DFT results

r²SCAN ΔSCF on r²SCAN+rVV10 geometries predicts that a surface O atom (bonded to H and Si, and to Ga of the adsorbate; donating an H bond to O; 0.2 Å below the adsorbate-free surface's top heavy atom) beside intact adsorbed GaMe3 on α-SiO2(0001) (quartz) with 9.7 geminal Si–OH groups per nm² (surface coverage 0.70 nm⁻²) (remark: its lab check passed, but had no case like this) has a core-level O 1s binding energy (from the vacuum level of the adsorbate-free surface, calibrated to one measured line) of 538.32 eV, a core-level O 1s binding-energy shift (relative to the substrate's own line) of 0.32 eV, an initial-state part of the O 1s shift (relative to the substrate's own line) of 0.27 eV and a final-state (screening) part of the O 1s shift (relative to the substrate's own line) of 0.05 eV.